First-principles data

the bottom Pt(111) / wurtzite Al<sub>0.67</sub>Sc<sub>0.33</sub>N (0001) / top W(110) capacitor at short circuit (8 cation planes thick, ordered alloy with zigzag chains of the rarer cation, fcc Pt and bcc W strained to fit the film, abrupt single-domain model, polarized toward the top interface, at the interface that the polarization points toward) was studied in r2SCAN+rVV10 (remark: not checked against measurements; an electrode reconstructed), where its areal density of Sc(film)–W(electrode) contacts equals 16.9 per nm², its minimum distance between Sc in the film and W in the electrode equals 2.81 Å and its average Sc(film)–W(electrode) contact distance equals 3.49 Å.